Computed values

1. pristine (111) facet of Pt, ordered monolayer of the carboxylic acid C13H23F3O2 (R-COOH → RCOO* + ½ H2, R = 12,12,12-trifluorododecyl): optB88-vdW on rev-vdW-DF2 geometries (remark: not checked against measurements; a small difference, which magnifies errors) reaction energy per additional molecule as coverage goes from 3.75 to 4.28 nm⁻² (negative if favourable) -1.6 eV, reaction energy per additional molecule as coverage goes from 4.28 to 5.00 nm⁻² (negative if favourable) -1.5 eV
2. amorphous indium-zinc oxide (1:1 In:Zn), Zn atom (bonded to 4 O; 2.99 Å from the defect) at an O vacancy (charge 0; the missing O was bonded to 2 In and 2 Zn; nearest metals Zn at 1.7 Å, In at 1.8 Å, In at 2.1 Å, Zn at 2.3 Å and Zn at 3.0 Å): LAK on r²SCAN geometries (remark: such values missed their lab check; a learned potential made the glass) ⁶⁷Zn quadrupolar coupling constant C_Q 27.5 MHz
3. Al3 Ni1 [No. 62], cementite-type structure, axes c < a < b, in shear on (010) along [001], other stresses relaxed: r2SCAN strain normal to the shear plane at 17.5% shear strain 2.7 %, strain normal to the shear plane at 21% shear strain 3.7 %
4. a single Pt adatom on monolayer MoS2 under 3% of biaxial tension: r²SCAN+rVV10 nearest-neighbor S distance at the lowest-energy site 2.29 angstrom, vertical distance above the outermost atom of the clean surface, at the minimum-energy site 1.17 angstrom, Bader charge at the lowest-energy site 0.09 e, adatom spin moment magnitude (Hirshfeld) at the preferred adsorption site 0.00 Bohr magnetons
5. transfer of one H atom from adsorbed Cp to the Al-terminated Ni2Al3(10-11) surface to leave adsorbed cyclo[CCHCHCHCH]: RPBE//rev-vdW-DF2 (remark: a much lower path may exist) activation energy (E_a) relative to the adsorbed reactant state 1.70 eV
6. gas-phase dissociative ionization e⁻ + RhCp(vtms)(CO) → Rh(vtms)(CO) + Cp⁺ + 2 e⁻, vtms: vinyltrimethylsilane: B2GP-PLYP-D3(BJ)//ωB97X-D3(BJ) (remark: not checked against measurements) thermochemical threshold E_th(0 K) 12.08 eV
7. 4H-SiC, complex of substitutional Cl on the C site and substitutional Al on the Si site, 4H polytype, charge +1, spin 1/2, on the hexagonal site of C and the hexagonal site of Si, about Cs symmetry, nucleus: Si with 4 C at 1.88 to 1.90 Å and 1 Si at 2.62 Å, 2.62 Å from the atom with the most spin, mean of 2 alike: PBEsol on HSE06 geometries (remark: the isotropic part lacks core polarization) ²⁹Si a_iso -27.7 MHz, b(²⁹Si) (A∥ = a + 2b) -1.08 MHz
8. amorphous In-Ga oxide (In:Ga = 1:1), O atom (bonded to 2 In and 1 Ga; 3.30 Å from the defect) at an O vacancy with one H 2.1 Å away (charge -1; as H on metal; the missing O was bonded to 3 Ga; the metals nearest to the vacant site are Ga at 1.7 Å, In at 1.7 Å, Ga at 2.7 Å, Ga at 3.3 Å and Ga at 3.4 Å): r2SCAN (remark: not checked against measurements; a learned potential made the glass; metals trap two of the electrons, and in HSE06 such forms are almost never as stable as charge +1; includes a lasting rearrangement of the glass; without the cell's charged background, about 0.2 eV higher per unit of positive charge; with the core hole its sign may differ) initial-state O 1s core-level shift (CLS) from the mean O binding energy in the defect-free film -0.11 eV, initial-state oxygen 1s core-electron binding energy minus that of the same atom without the defect 0.07 eV
9. substitutional fluorine impurity (F_O) in amorphous In-Ga-Zn-O of composition In:Ga:Zn = 2:1:2: HSE06 (remark: a learned potential made the glass; not checked against measurements; a lower hop is often missed; one hop doesn't show how mobile it is) σ(E_a) over sites, lowest single hop of F, q = +1 0.63 eV
10. CH3CH(CH3)CH3 adsorbed on Al-terminated γ-TiAl(110) precovered with 4.4 Al(CH3) per nm², 1.37 nm² cell: r²SCAN+rVV10//rev-vdW-DF2 (remark: the same calculation in rev-vdW-DF2 missed its lab check on clean surfaces; the slab's lower magnetic state isn't used) E_ads (negative if bound) -0.31 eV, coverage-induced change in adsorption energy from the clean surface (positive if weaker) 0.00 eV
11. anatase (TiO2), substitutional Ni on the Ti site, net spin 1 μB at charge -1 and 2 μB at charge -2: HSE06 + one-dimensional multiphonon theory (remark: a lower electronic state was found; other routes probably dominate; depends on where the coupling is taken; such values missed their lab check badly, and real capture can be far faster) electron capture cross-section σ_n at 300 K via direct multiphonon emission, defect charge q = -1 before capture 3e-19 cm², electron capture cross-section σ_n at 150 K via direct multiphonon emission, defect charge q = -1 before capture 1.7e-19 cm², electron capture cross-section σ_n at 450 K via direct multiphonon emission, defect charge q = -1 before capture 5.2e-19 cm², nonradiative electron capture coefficient at 300 K, direct multiphonon emission, for a center initially in charge state -1 3.8e-12 cm³/s, local Arrhenius activation energy of the electron-capture cross-section σ_n at about 300 K, trap charge -1 before capture 0.03 eV
12. amorphous indium-zinc oxide (1:2 In:Zn), O atom (bonded to 2 In and 2 Zn; 3.56 Å from the defect) at an O vacancy (charge 0; the missing O was bonded to 1 In and 3 Zn; nearest metals Zn at 1.5 Å, Zn at 1.7 Å, Zn at 1.8 Å, In at 2.8 Å and In at 2.9 Å): r2SCAN (remark: not checked against measurements; a learned potential made the glass; with the core hole its sign may differ) initial-state O 1s core-level shift (CLS) from the mean O binding energy in the defect-free film 0.02 eV, initial-state oxygen 1s core-electron binding energy minus that of the same atom without the defect -0.16 eV